First-principles data

wurtzite ZnO [P63mc], Ag on Zn's site next to S on O's site, charge 0, nearly C3v symmetry, local vibrational mode: the highest of 3, mainly a stretch of Ag-S, in a phonon gap
functional: DFT-r2SCAN
remark: its lab check passed, but had no case like this
isotope shift of the harmonic wavenumber (³⁴S in place of ³²S at the defect's S): -8.1 cm-1

single adatom of Al at a step of type A (square microfacet) on Ag(111)
functional: transition-state theory on RPBE with r²SCAN+rVV10's prefactor
remark: the same calculation in r2SCAN+rVV10 missed its lab check on barriers; the adatom is metastable, as it's lower once it enters or rearranges the surface
rate per path of descending the step by a hop (25 °C): 1e+07 s⁻¹
rate per path of descending the step by a hop (100 °C): 1.3e+08 s⁻¹
rate per path of descending the step by a hop (250 °C): 2.4e+09 s⁻¹
rate per path of descending the step by a hop (400 °C): 1.2e+10 s⁻¹

amorphous phase of Ti72Si18C10, liquid-quenched
functional: DFT-PBEsol
remark: a learned potential made the glass
density of states at the Fermi level: 0.98 states/(eV atom)

the gas-phase protolysis TaH3Cp2 + PH3 → TaH2(PH2)Cp2 + H2
functional: PBE0-D3(BJ)//ωB97X-D3(BJ)
remark: the same calculation in ωB97M-V missed its lab check on activation energies
activation enthalpy at 298 K (from separated reactants, singlet path): 153.9 kJ/mol

amorphous In-Zn oxide (In:Zn = 5:1), O atom (bonded to 3 In at 2.06 to 2.08 Å), defect-free, quenched sample 6
functional: LAK on r²SCAN geometries
remark: such values missed their lab check; a learned potential made the glass
quadrupole coupling C_Q of ¹⁷O: 2.04 MHz

amorphous multicomponent oxide with In, Ga and Zn cations in a mole ratio of 2:1:1, O atom (neighbours Ga at 1.92 Å (which has 5 O), In at 2.06 Å (4 O), Zn at 2.07 Å (4 O), Zn at 2.08 Å (4 O); 3.68 Å from the defect) at an O vacancy holding one H (charge 0; as H on metal; the missing O was bonded to 3 In and 1 Zn; nearest metals In at 2.0 Å, In at 2.1 Å, In at 2.4 Å, Zn at 2.5 Å and Zn at 3.5 Å)
functional: DFT-r2SCAN
remark: a learned potential made the glass; it may ionize in a larger cell; this form is never the stable one in HSE06
net s spin on the atom (in its PAW sphere): 0.005 electrons
net p spin on the atom (in its PAW sphere): 0.048 electrons

4H-carborundum, Mo atom occupying a Si lattice site (Mo_Si), 4H polytype, quasi-cubic Si site, charge q = 0, spin moment 2 μB
functional: HSE06 (partly with r²SCAN force constants) + T-matrix
remark: not checked against measurements; leaves out scattering by the defect's spin or reorientation; from a small supercell, whose images affect the defect strongly
lowest resonant phonon-scattering frequency (sharp or broad, from the scattering phase shifts): 3.6 THz

alpha-quartz silicon dioxide [P3_221, No. 154], Sn–Zr defect pair (Sn_Si–Zr_Si), charge +1, spin 1/2, about C1 symmetry, nucleus: Si with 4 O at 1.59 to 1.63 Å, 3.71 Å from the atom with the most spin
functional: DD-PBE0 on HSE06 geometries
net spin on the atom (in its Voronoi cell): 0.000 electrons